Computed values

formula	case	functional	remark	result
free-standing (110) slab of tetragonal (P42/nmc) HfO2 with 6 cation layers	HF adsorbed on both surfaces at 2 per 26 Å² each, indexed to lattice parameters 3.6, 3.6 and 5.2 Å	HSE06 on r2SCAN+rVV10 geometries	this method missed its lab check; it may have no barrier to the lower form; sensitive to the arrangement of H; only metastable; the k-mesh can miss a band edge	ionisation energy (from the bulk band edge, mean of both faces) 8.23 eV
a free-standing (001) film of 6 cation layers cut from tetragonal (P42/nmc) ZrO2	indexed on a 3.6 × 3.6 × 5.2 Å cell, at +1.5% biaxial strain, bare	HSE06 on r2SCAN+rVV10 geometries	not checked against measurements; it may have no barrier to the lower form; only metastable; the k-mesh can miss a band edge	ionisation energy (mean of both faces) 8.18 eV; electron affinity (mean of both faces) 3.06 eV; calculated band gap (counting any surface states) 5.1 eV
unsupported 8-cation-layer Hf0.5Zr0.5O2 (110) slab cleaved from the monoclinic P21/c phase	Hf and Zr alternating plane by plane, 1 surface O swapped for 2 F apiece on each side of a cell of area 38 Å²	r2SCAN+rVV10	not checked against measurements; the k-mesh can miss a band edge	ionisation energy (face with the higher vacuum level) 8.30 eV; ionisation energy (face with the lower vacuum level) 8.26 eV; electron affinity (face with the higher vacuum level) 3.97 eV; electron affinity (face with the lower vacuum level) 3.93 eV; calculated band gap (counting any surface states) 4.3 eV